Simulation summary

PBEsol+D3 predicts that As4Ca3Ga2 (#15) has an enthalpy of formation of -0.9 eV/atom. DFT-LDA gives Be2CdSTe2 (#21) (remark: doubtful: it includes the strain energy of another functional's geometry) an enthalpy of formation of -0.3 eV/atom. vdW-DF3-opt1 gives AgCu (Pmma) an enthalpy of formation of 0.1 eV/atom. DFT-LDA predicts that BiInO2S (#99) (remark: doubtful: it includes the strain energy of another functional's geometry) has an enthalpy of formation of -1.4 eV/atom. GGA-PBEsol gives Ga2P2Sr (#166) an enthalpy of formation of -0.7 eV/atom. PET-OMAD-S+D3(BJ) (machine-learned potential) gives CsLiNaSb (#160) an enthalpy of formation of -0.5 eV/atom. optPBE-vdW gives Cu6InRh3Sn2 (#12) an enthalpy of formation of -0.1 eV/atom. revTPSS predicts that MoRuIrO6 (P3m1) (remark: doubtful: it includes the strain energy of another functional's geometry) has an enthalpy of formation of -0.9 eV/atom. PET-OMat-S (machine-learned potential) predicts that Co5Nb2Rh (#139) has an enthalpy of formation of -0.2 eV/atom. PET-MAD-S 1.6 (machine-learned potential) predicts that CsLiSnBr4Cl2 (C2) has an enthalpy of formation of -1.5 eV/atom. RPA@r²SCAN predicts that CoCuInTi (#216) has an enthalpy of formation of -0.2 eV/atom. optB88-vdW predicts that Pt3GeSe4Te4 (Cm) (remark: doubtful: it includes the strain energy of another functional's geometry) has an enthalpy of formation of -0.3 eV/atom. GGA-PBEsol gives AlInO4Zn (#74) an enthalpy of formation of -2.1 eV/atom. DFT-LDA gives Al2SrY (#225) an enthalpy of formation of -0.2 eV/atom. BEEF-vdW predicts that S2SeTeZn4 (#156) has an enthalpy of formation of -0.7 eV/atom. PET-OMAD-S (machine-learned potential) predicts that LaRu2BGe2 (P4/mmm) has an enthalpy of formation of -0.6 eV/atom.